| Compound | Space group | System | Functional | Remark | Result |
|---|---|---|---|---|---|
| orthorhombic InGaAsSb | Pmn21, no. 31 | neutral Ga vacancy defect, supercell size: 32 atoms | r2SCAN meta-GGA | - | mean outward displacement of first-shell atoms from the defect site -0.212 Å; largest displacement magnitude among host-lattice atoms 0.471 Å |
| trigonal CaZnGe | P31m, no. 157 | - | HSE12s | - | electronic density of states near the Fermi level (within about 0.4 eV) 0.092 states/eV per atom |
| rhombohedral Ta7Cr6 | R-3m, no. 166 | - | DFT (PBEsol) | - | E_f 0.0 eV per atom |
| hexagonal Ti4BiN2S | P-6m2, no. 187 | Sn incorporated on the Ti sublattice (site 1 of 2), 1-in-16 replacement | DFT-LDA | doubtful: it includes the strain energy of another functional's geometry | substitution energy 6.6 eV |
| tetragonal TaVFe | P4/nbm, no. 125 | - | MACE-MPA-0 (machine-learned potential) | - | E_f -0.1 eV per atom |
| YRh2Ga2 | - | (100) film, about 8 Å thick (on the ordered crystal's own axes) | r2SCAN meta-GGA | - | electron work function 4.0 eV |
| LiNbO3-type ZnTiO3 | R3c | Ag substituting for Zn, 25% Ag | optB88-vdW+U | - | net spin magnetization integrated over the cell 0.998 μB; largest on-site spin moment 0.387 μB |
| YAgS2 | P3m1 | - | PET-OMat-S (machine-learned potential) | - | VRH shear modulus G 16.16 GPa; isotropic Young's modulus in the Voigt–Reuss–Hill (VRH) scheme 44.51 GPa; second-order elastic constant C11 102.7 GPa; second-order elastic constant C12 41.43 GPa; second-order elastic constant C13 42.12 GPa; second-order elastic constant C33 86.82 GPa |
| rhombohedral Sc2GaAlO6 | R-3, no. 148 | - | r2SCAN meta-GGA | - | bulk modulus B 171 GPa |
| trigonal Ca3PdGa3Ge2 | P31m, no. 157 | Sn incorporated on the Ge sublattice, 1-in-6 replacement | DFT (PBEsol) | - | substitution energy 0.3 eV |
| orthorhombic barium titanate | Amm2, no. 38 | Cs incorporated on the Ba sublattice, 1-in-8 replacement | DFT-LDA | doubtful | net spin magnetization integrated over the cell 0.332 μB; largest on-site spin moment 0.021 μB |
| WC-type tantalum nitride | - | As incorporated on the N sublattice, 1-in-18 replacement | r²SCAN+SOC | - | electronic density of states near the Fermi level (within about 0.4 eV) 0.042 states/eV per atom |
| rhombohedral Hf2GaC | R3m, no. 160 | neutral Hf vacancy defect (site 2 of 2), pure-element reservoirs, 28-atom supercell | PET-OMat-S (machine-learned potential) | - | defect formation enthalpy ΔHf 4.6 eV |
| Sb4S3Te3 | P2/m | sheet, 1 layer | vdW-DF-cx | - | electron affinity χ 5.0 eV |
| Fe5Co6Si | Immm | (001) surface, 11.8 Å film | DFT (PBEsol) | - | net magnetization 1.9 Bohr magnetons per atom |
| hexagonal CdZn2S2Se(10-10) | P63mc, no. 186 | 10.3 Å thick film | vdW-DF3-opt2 | - | electron affinity χ 4.5 eV |
| monoclinic HfSnPt2Se8 | P2/m, no. 10 | Cr incorporated on the Pt sublattice (site 2 of 2), 1-in-4 replacement | DFT-LDA | doubtful: it includes the strain energy of another functional's geometry | substitution energy 0.1 eV |
| tetragonal Zr4NbC4 | I4/m, no. 87 | - | r2SCAN meta-GGA | - | electronic density of states near the Fermi level (within about 0.4 eV) 0.403 states/eV per atom |
| rhombohedral MgScSe2 | R3m, no. 160 | Cl incorporated on the Se sublattice (site 1 of 2), 1-in-14 replacement | DFT-LDA | - | electronic density of states near the Fermi level (within about 0.4 eV) 0.515 states/eV per atom |
| orthorhombic YZr5Zn6 | Immm, no. 71 | - | PET-MAD-S 1.6 (machine-learned potential) | - | mean atomic volume 19 Å³/atom |
| triclinic Nb5S2 | P-1, no. 2 | neutral S-on-Nb antisite defect (13-fold site), Nb-rich environment, 28 atoms per supercell | HSE06 hybrid DFT | doubtful: it includes the strain energy of another functional's geometry | defect formation enthalpy ΔHf 2.6 eV |
| trigonal Pt2AuTe3(0001) | P-3m1, no. 164 | 5.1 Å thick film | HSE06 hybrid DFT | - | calculated E_gap 0.2 eV |
| Ti2NbGe6 | - | (001) film, about 14 Å thick ({0001} on the underlying hexagonal axes), with Mo for the outermost Ti | DFT (PBEsol) | - | nearest-neighbor distance averaged over all atoms 2.593 Å; vertical height h between the lowest and highest atoms 11.52 Å; distance from a substituted site to the nearest host atom in the film 2.495 Å |
| monoclinic Mo4S5SeTe2 | Pm, no. 6 | - | r²SCAN+D3(BJ) | - | a 5.638 Å; length of lattice vector b 3.274 Å; c-axis lattice parameter 13.05 Å |
| inverse perovskite Ba3SiO | - | S incorporated on the O sublattice, 1-in-8 replacement | MACE-MPA-0+D3(BJ) (machine-learned potential) | - | substitution energy 2.1 eV |
| β-NiB4O7 | - | - | HSE06 hybrid DFT | - | calculated gap between the highest occupied and lowest unoccupied levels 4.803 eV; largest on-site spin moment 1.758 μB |
| monoclinic Sr2CaPbS4 | P2/m, no. 10 | neutral S vacancy defect (next to 1 Ca, 2 Pb and 3 Sr), pure-element reservoirs, 32-atom supercell | DFT (PBEsol) | - | defect formation enthalpy ΔHf 3.6 eV |
| tetragonal CdHg2Te3 | I-4m2, no. 119 | - | DFT-LDA | doubtful: it includes the strain energy of another functional's geometry | E_f -0.2 eV per atom |
| YWO4 | C2/c | Ba substituting for Y, 1 in 4 | LDA+U | - | electronic density of states near the Fermi level (within about 0.4 eV) 0.323 states/eV per atom |
| monoclinic Pt2AuZn6(010) | C2/m, no. 12 | 7.6 Å thick film | HSE06 hybrid DFT | doubtful: it includes the strain energy of another functional's geometry | surface energy per unit area 1.3 J m⁻² |
| monoclinic HfTa3Pt4Si4 | Pm, no. 6 | - | PET-OMAD-S (machine-learned potential) | - | mean atomic volume 15 Å³/atom |
| CoMoAs2 | P63/mmc | (10-10) surface, 14.8 Å film | MACE-MPA-0 (machine-learned potential) | - | surface energy per unit area 1.3 J m⁻² |